DFT results

[PBEsol+D3(BJ)] In2Ga5As5Sb2 (R3m), under an applied pressure of 4 GPa: computed Eg = 0.0 eV
[LAK] HfV2C2 (Immm): DOS within ~0.2 eV of EF = 0.333 states/eV per atom
[DFT-PBEsol] NbCu7 (Fm-3m), biaxially strained by -1.6% in the (001) plane (remark: doubtful): DOS within ~0.2 eV of EF = 0.685 states/eV per atom, maximum site-projected spin moment = 0.820 μB
[BEEF-vdW] PbCuAsS4 (I-4), 33% unlike-species pairs, I-4 ordering (remark: doubtful: it includes the strain energy of another functional's geometry): heat of formation = -0.1 eV/atom
[DFT-PBEsol] HfTi2C4 (Immm), keeping the HfTi2B4 lattice: DOS within ~0.2 eV of EF = 0.412 states/eV per atom
[hybrid DFT (HSE06)] Ba6IrO (P-31m): DOS within ~0.2 eV of EF = 0.672 states/eV per atom, G_VRH = 4.26 GPa, Young's modulus E in the Hill approximation = 11.49 GPa, elastic tensor component C11 = 19.92 GPa, elastic tensor component C12 = 6.63 GPa, elastic tensor component C13 = 5.02 GPa
[DD-r2SCANH] scheelite-type barium molybdate (I4_1/a), +3% uniaxial deformation along [100]: computed Eg = 7.0 eV; vs experiment: unstrained BaMoO4 (scheelite, I41/a): optical gap = 4.5 eV (powder, ball-milled 5 h at 500 rpm, crystallite size 24 nm, UV-Vis absorption)
[DFT-PBEsol] MnFeCo4Ga2 (P4/mmm): heat of formation = -0.3 eV/atom
[mBEEF] MgZnZr2P4O16 (C2/m) (remark: doubtful: it includes the strain energy of another functional's geometry): heat of formation = -2.9 eV/atom
[rMGGAC] TaW2S4Se2 (P3m1), biaxially strained by +1.5% in the (0001) plane: DOS within ~0.2 eV of EF = 0.264 states/eV per atom
[DFT (LDA)] VFeCoRh (Pmmm): net spin moment = 0.2 μ_B/atom
[SevenNet-0 (machine-learned potential)] YGaN2 (R-3m): atomic volume = 12 Å3/atom
[DFT-PBEsol] ordered KTa0.75Nb0.25O3 (Im-3m), +2% biaxial strain in (111), no Poisson relaxation: strain energy = 13.56 meV per atom, mean in-plane stress (negative in compression) = 8.462 GPa
[DFT-PBEsol] aluminum monoxide (Imm2), biaxially strained by -1% in the (010) plane (remark: doubtful): electron band mass = 0.55 m_0
[LAK] W2CoPt (Pmmm): DOS within ~0.2 eV of EF = 0.554 states/eV per atom, mean Fermi velocity ⟨vF⟩ = 4.631 10⁵ m/s, DOS spin polarization near EF = -3.16 %, maximum site-projected spin moment = 1.595 μB
[PBEsol+D3(BJ)] lithium iodide (P6_3/mmc): K0 = 28 GPa; vs experiment: LiI (rocksalt, Fm-3m): bulk modulus = 17.1 GPa (293 K)
[hybrid DFT (HSE06)] V5W3Pd4 (I4mm), I4mm order with 33% unlike pairs (remark: doubtful: it includes the strain energy of another functional's geometry): energy difference ΔE with respect to the I4mm arrangement having 50% dissimilar-atom pairs = -23.71 meV per atom
[DFT (r2SCAN)] MgTa5O12 (C2), keeping the MgV5O12 lattice: DOS within ~0.4 eV of EF = 0.151 states/eV per atom
[PET-MAD-S 1.6 (machine-learned potential)] Pt5CuP (P4/mmm): atomic volume = 15 Å3/atom
[MACE-MPA-0 (machine-learned potential)] PdNi2Si4 (R-3m): K0 = 158 GPa
[hybrid DFT (HSE06)] CsCl-type TaMo: atomic volume = 17 Å3/atom
[DFT (LDA)] Pb2MgGeS4 (Pmm2): atomic volume = 21 Å3/atom
[SOGGA] TiW2Al6 (C222), under an applied pressure of 3 GPa: atomic volume = 15 Å3/atom
[MS2] tetragonal trinickel phosphide, -1.2% uniaxial deformation along [001]: DOS within ~0.4 eV of EF = 0.636 states/eV per atom